First-principles data

With RPBE//rev-vdW-DF2, we obtain for the decomposition of SiH<sub>4</sub>* to SiH<sub>3</sub>* + H* over silicon-terminated tetragonal MoSi<sub>2</sub>(112) with preadsorbed oxygen (12.1 atoms/nm²) (1.24 nm² cell) (remark: the surface itself rearranges; the layer has a lower arrangement that the search missed; the barrier may be too high, as the path starts above the reactants' lowest state; the layer rearranges into a higher form than its reference, and a lower one may exist; may include a further rebuilding of the surface) an activation barrier from the adsorbed reactant of 1.11 eV and a reverse activation barrier from the separately adsorbed products of 1.02 eV.
With optB88-vdW//rev-vdW-DF2, we obtain for the surface reaction N(CH<sub>3</sub>)<sub>2</sub>_ads → CH<sub>3</sub>NCH<sub>2</sub>_ads + H_ads on TiN(100), N/Ti termination (remark: the same calculation in rev-vdW-DF2 missed its lab check; the saddle has no imaginary mode on a rigid slab; the top lies below the separated reactants or products) an activation barrier from the adsorbed reactant of 0.96 eV.
With r²SCAN+rVV10//rev-vdW-DF2, we obtain for CH<sub>2</sub>OH(a) → CHOH(a) + H(a) on the Si-terminated (111) face of CoSi<sub>2</sub> (remark: the same calculation in rev-vdW-DF2 missed its lab check) an activation barrier from the adsorbed reactant of 0.33 eV.
With rev-vdW-DF2, we obtain for CO loss from Rh(CO)<sub>4</sub>* to give Rh(CO)<sub>3</sub>* and CO* on Rh(111) with a pre-existing adlayer of 4.0 CO per nm² (1.01 nm² cell) (remark: this method missed its lab check on clean surfaces' barriers; a ligand is bound by another atom than usual) an activation barrier from the adsorbed reactant of 0.17 eV.
With rev-vdW-DF2, we obtain for AlH(CH<sub>3</sub>)<sub>2</sub>(ads) → AlH(CH<sub>3</sub>)(ads) + CH<sub>3</sub>(ads) on NiAl(110) (Al/Ni termination, Al precoverage 12.8 nm⁻²) (0.94 nm² cell) (remark: this method missed its lab check on clean surfaces' barriers; the surface itself rearranges) an activation barrier from the adsorbed reactant of 0.27 eV, an energy of the transition state relative to the gas-phase reactant of -1.11 eV and an energy of the transition state less that on the clean surface, both relative to the gas of 0.29 eV.
Calculations on the reaction Al(C2H5)2(acac)* → Al(C2H5)2* + acac* on Al-terminated θ-CuAl2(001) (acac: acetylacetonate) with r²SCAN+rVV10//rev-vdW-DF2 (remark: the same calculation in rev-vdW-DF2 missed its lab check; the surface itself rearranges; DFT didn't follow the whole path) yield an activation barrier from the adsorbed reactant of 1.11 eV and an energy of the transition state relative to the gas-phase reactant of -0.93 eV.
Calculations on the reaction SiF2I* → SiFI* + F* on Si-terminated ZrSi2(021) (axes c < a < b) with rev-vdW-DF2 (remark: this method missed its lab check) yield an activation barrier from the adsorbed reactant of 0.87 eV.
With optB88-vdW//rev-vdW-DF2, we obtain for CCHCH(O)CHC* → CCHCHCHC* + O* on Ir(111) (remark: the same calculation in rev-vdW-DF2 missed its lab check) an activation barrier from the adsorbed reactant of 0.49 eV.